Simulation summary

orthorhombic Li5AgCu4 (Cmmm) | HSE12 | density of states within about 0.2 eV of the Fermi energy: 0.254 states/eV per atom
tetragonal InGaAl2P4 (P-42m), ε_[001] = +1.6%, uniaxial | r2SCAN meta-GGA | E_strained − E_unstrained: 1.472 meV per atom | uniaxial tensile stress (negative in compression): 1.410 GPa
Zn7S3Te4 (Imm2) | r2SCAN meta-GGA | lowest zone-center optical phonon frequency (negative if imaginary): 38.11 cm^-1
CaAu5 (F-43m) | DFT (PBEsol) | atomic volume: 19.2 Å3/atom
Na2AcLuSe4 (P2/m) | HSE06 hybrid DFT | lowest zone-center optical phonon frequency (negative if imaginary): 48.53 cm^-1
cubic Ti2PdAg (Fm-3m), in the Sc2PdAg lattice | vdW-DF2 | total magnetic moment per atom: 0.59 μB/atom
hexagonal IrRh (P-6m2) | AM05 | lowest zone-center optical phonon frequency (negative if imaginary): 148.9 cm^-1
monoclinic CuGaTeSe (Cc) | DFT-LDA | maximum phonon frequency at Γ (simulation cell): 242.0 cm^-1 | alloy formation enthalpy from the I-42d parent compounds CuGaSe2 and CuGaTe2: 11.93 meV per atom
orthorhombic HfNi5 (Cmmm), (100) plane strained biaxially by -1.5% | r2SCAN meta-GGA (remark: without LO-TO splitting) | highest phonon wavenumber at q = 0 (without LO–TO splitting): 274 cm^-1
rhombohedral VSe2 (R3m) | r2SCAN meta-GGA | total magnetic moment per atom: 0.33 μB/atom
tetragonal Sc2InGaN4 (P4mm) | HSE06 hybrid DFT | atomic volume: 11.3 Å3/atom
rhombohedral Zr3TaC2N2 (R-3m), (0001) in-plane biaxial strain of +3%, no out-of-plane cell relaxation | r2SCAN meta-GGA | density of states within about 0.2 eV of the Fermi energy: 0.310 states/eV per atom | E_strained − E_unstrained: 40.61 meV per atom | mean in-plane stress σ_∥ (positive = tensile): 16.89 GPa